{"formula": "Pt3SnSeS7", "sg": "#8", "xc": "r²SCAN+D3(BJ)", "lattice parameter a [Å]": 22.50, "length of lattice vector b [Å]": 3.593, "c [Å]": 6.212, "∠(a, c) of the conventional cell [deg]": 105.4}
{"formula": "Cs3SO4F", "sg": "#215", "xc": "r2SCAN meta-GGA", "lattice parameter a [Å]": 5.937}